DFT results

Within RPBE, isolated Ni_ad on Pt(111) (biaxial tension, ε = 3%) (remark: not checked against measurements) is found to have a surface migration energy by the hopping mechanism, easiest direction of 0.248 eV.
Within r2SCAN+rVV10, a single Mg atom adsorbed on clean InAs(110) (remark: this method missed its lab check on barriers; the adatom is metastable, as it's lower once it enters or rearranges the surface) is found to have a surface migration energy by the hopping mechanism, easiest direction of 0.699 eV and an adatom migration barrier for hopping in the second most favorable direction of 1.196 eV.
isolated Mn_ad on Rh(111) (biaxial tension, ε = 1.5%) was studied in PBEsol (remark: not checked against measurements), where its surface migration energy by the hopping mechanism, easiest direction equals 0.152 eV.
Within RPBE, the W adatom on pseudomorphic 2 ML Ta/Mo(110) (remark: not checked against measurements; the added element's arrangement is assumed) is found to have a surface migration energy by the hopping mechanism, easiest direction of 0.629 eV.
a single Nb atom adsorbed on monolayer 1T-HfS2 was studied in HSE06//r2SCAN+rVV10 (remark: the same calculation in r2SCAN+rVV10 missed its lab check on barriers; may depend on the cell and k-mesh), where its surface migration energy by the hopping mechanism, easiest direction equals 1.382 eV.
Within r2SCAN+rVV10, a Cu adatom on Fe(100) (remark: this method missed its lab check on barriers) is found to have a surface migration energy by the hopping mechanism, easiest direction of 0.649 eV and an Ea for exchange with a surface atom of 0.833 eV.
a Bi adatom on Ru(10-10) was studied in PBEsol (remark: the same calculation in r2SCAN+rVV10 missed its lab check on barriers), where its surface migration energy by the hopping mechanism, easiest direction equals 0.276 eV and its adatom migration barrier for hopping in the second most favorable direction equals 1.126 eV.
Within PBEsol, isolated Co_ad on Cu(111) with a 1/4 ML O adlayer (remark: not checked against measurements; the adatom is metastable, as it's lower once it enters or rearranges the surface; the added element's arrangement is assumed) is found to have a surface migration energy by the hopping mechanism, easiest direction of 0.955 eV.
Within PBEsol, isolated Au_ad on Ir(111) (biaxial tension, ε = 3%) (remark: not checked against measurements) is found to have a surface migration energy by the hopping mechanism, easiest direction of 0.192 eV.
a single Sb adatom on Zn(0001) was studied in RPBE (remark: the same calculation in r2SCAN+rVV10 missed its lab check on barriers), where its surface migration energy by the hopping mechanism, easiest direction equals 0.166 eV.
isolated F adatom on an h-BN monolayer was studied in PBEsol (remark: the same calculation in r2SCAN+rVV10 missed its lab check on barriers), where its surface migration energy by the hopping mechanism, easiest direction equals 0.793 eV.
an adsorbed Pt monomer on compressively strained Ag(111) (3%, biaxial) was studied in r2SCAN+rVV10 (remark: not checked against measurements), where its surface migration energy by the hopping mechanism, easiest direction equals 0.050 eV.
a single Cu adatom on Ti(0001) under 3% of biaxial compression was studied in PBEsol (remark: not checked against measurements; the program warned about an electronic state; the clean slab's structure differs between functionals), where its surface migration energy by the hopping mechanism, easiest direction equals 0.049 eV.
a Re adatom on Au(111) was studied in PBEsol (remark: the same calculation in r2SCAN+rVV10 missed its lab check on barriers), where its surface migration energy by the hopping mechanism, easiest direction equals 0.108 eV and its Ea for exchange with a surface atom equals 0.480 eV.
an adsorbed Ag monomer on compressively strained W(110) (1.5%, biaxial) was studied in PBEsol (remark: not checked against measurements), where its surface migration energy by the hopping mechanism, easiest direction equals 0.214 eV.
a single Hf atom adsorbed on clean GaN(10-10) was studied in r2SCAN+rVV10 (remark: this method missed its lab check on barriers; a lower site may have been missed; the adatom is metastable, as it's lower once it enters or rearranges the surface; it may sink or react before it hops; assumes that the spin changes freely along the path), where its surface migration energy by the hopping mechanism, easiest direction equals 1.451 eV.
Within PBEsol, a single Nb adatom on Mg(0001) (remark: the same calculation in r2SCAN+rVV10 missed its lab check on barriers) is found to have a surface migration energy by the hopping mechanism, easiest direction of 0.028 eV.
an adsorbed Mn monomer on compressively strained Al(111) (1.5%, biaxial) was studied in RPBE (remark: not checked against measurements), where its surface migration energy by the hopping mechanism, easiest direction equals 0.028 eV.
Al/WC(0001) (W-terminated, clean), single adatom was studied in rev-vdW-DF2 (remark: the same calculation in r2SCAN+rVV10 missed its lab check on barriers), where its surface migration energy by the hopping mechanism, easiest direction equals 0.147 eV.
Within r2SCAN+rVV10, an isolated Ag adatom on the bare Si–O–Si-reconstructed α-quartz SiO2(0001) slab (remark: this method missed its lab check on barriers; the search for paths was incomplete; a saddle lies slightly off the traced path; the saddle is unconfirmed) is found to have a surface migration energy by the hopping mechanism, easiest direction of 0.067 eV.
one Na adatom on a bare (010)-oriented NiSi surface (Pnma cell with its shortest axis along b) was studied in RPBE (remark: the same calculation in r2SCAN+rVV10 missed its lab check on barriers; the thin slab distorts; the surface is metastable, as it has a lower form), where its surface migration energy by the hopping mechanism, easiest direction equals 0.171 eV.
Within PBEsol, one Mn adatom on adsorbate-free wurtzite ZnO(10-10) (remark: the same calculation in r2SCAN+rVV10 missed its lab check on barriers; the adatom is metastable, as it's lower once it enters or rearranges the surface) is found to have a surface migration energy by the hopping mechanism, easiest direction of 0.316 eV and an adatom migration barrier for hopping in the second most favorable direction of 1.529 eV.
Within r2SCAN+rVV10, a single Pb adatom on monolayer 1T-PtS2 (remark: this method missed its lab check on barriers; may depend on the cell and k-mesh) is found to have a surface migration energy by the hopping mechanism, easiest direction of 0.093 eV.
a single Ge adatom on 1L-WS2 was studied in rev-vdW-DF2 (remark: the same calculation in r2SCAN+rVV10 missed its lab check on barriers), where its surface migration energy by the hopping mechanism, easiest direction equals 0.337 eV.
a Pt adatom on Ta(100) was studied in PBEsol (remark: the same calculation in r2SCAN+rVV10 missed its lab check on barriers), where its surface migration energy by the hopping mechanism, easiest direction equals 1.442 eV and its Ea for exchange with a surface atom equals 1.903 eV.
Within rev-vdW-DF2, a single Re adatom on bare TaC(100) (remark: the same calculation in r2SCAN+rVV10 missed its lab check on barriers; functionals disagree on its spin) is found to have a surface migration energy by the hopping mechanism, easiest direction of 0.256 eV.
Within r2SCAN+rVV10, one In atom adsorbed on bare β-Mo2N-type tetragonal W2N(001) (remark: this method missed its lab check on barriers; the slab's magnetism may be an artefact; the surface is metastable, as it has a lower form) is found to have a surface migration energy by the hopping mechanism, easiest direction of 0.732 eV.
a lone Zn adatom on otherwise adsorbate-free α-Al2O3(0001) was studied in r2SCAN+rVV10 (remark: this method missed its lab check on barriers), where its surface migration energy by the hopping mechanism, easiest direction equals 0.091 eV.
a single B adatom on monolayer WSe2 was studied in HSE06//r2SCAN+rVV10 (remark: the same calculation in r2SCAN+rVV10 missed its lab check on barriers; the adatom is metastable, as it's lower once it enters or rearranges the surface; it may sink or react before it hops), where its surface migration energy by the hopping mechanism, easiest direction equals 1.482 eV.
Within RPBE, an Ir adatom on Nb(100) (remark: the same calculation in r2SCAN+rVV10 missed its lab check on barriers) is found to have a surface migration energy by the hopping mechanism, easiest direction of 1.826 eV and an Ea for exchange with a surface atom of 1.507 eV.
a single Bi atom adsorbed on monolayer 1T-PtSe2 was studied in PBEsol (remark: the same calculation in r2SCAN+rVV10 missed its lab check on barriers; a closer site of lower spin may have been missed; assumes that the spin changes freely along the path), where its surface migration energy by the hopping mechanism, easiest direction equals 0.140 eV.
a single Os adatom on 1L-MoTe2 was studied in PBEsol (remark: the same calculation in r2SCAN+rVV10 missed its lab check on barriers; the adatom is metastable, as it's lower once it enters or rearranges the surface), where its surface migration energy by the hopping mechanism, easiest direction equals 1.528 eV.